K2SrCd2S4 (space group #12) was studied in SG4, where its average electron effective mass equals 0.28 m0. Within optB88-vdW, ordered Ba2Sn0.5Ge0.5Se0.5S3.5 (space group #1) is found to have an average electron effective mass of 0.43 m0. Within r²SCAN, KRb2ScCl6 (space group R-3) (remark: doubtful) is found to have an average electron effective mass of 3.91 m0. Rb2HgGeSe4 (space group #121) was studied in PBEsol+D3(BJ), where its average electron effective mass equals 0.39 m0. Sr3As2 (space group P-3m1) was studied in WC, where its average electron effective mass equals 0.42 m0. Ca2VO3 (space group Immm) was studied in r2SCAN+D3(BJ) (remark: doubtful), where its average electron effective mass equals 1.51 m0. Within HLE17, K2SCl6 (space group C2/m) (remark: doubtful) is found to have an average electron effective mass of 0.72 m0. Within r²SCAN, Sr2ScTaO6 (space group #87) is found to have an average electron effective mass of 0.71 m0.